{"formula": "As3Se2", "sg": "R-3m, rhombohedral", "case": "neutral V(Se), 35-atom cell, As-rich", "xc": "r2SCAN+D3(BJ)-ATM", "E_form [eV]": -0.16}
{"formula": "intermetallic Mn4CuAl5", "sg": "P4/mmm, tetragonal", "case": "neutral Al(Mn) (site 2 of 2), 40-atom cell, from the pure elements", "xc": "PET-OMat-S (machine-learned potential)", "E_form [eV]": 0.61}
{"formula": "intermetallic Hf3Rh2NiGa3", "sg": "P31m, trigonal", "case": "neutral V(Rh), 27-atom cell, from the pure elements", "xc": "DFT (r2SCAN)", "E_form [eV]": 2.71}
{"formula": "Ni2Cu5Al", "sg": "Pbam", "case": "neutral Al-on-Ni antisite, 32-atom cell, from the pure elements", "xc": "hybrid DFT (HSE06)", "remark": "doubtful: it includes the strain energy of another functional's geometry", "E_form [eV]": 0.21}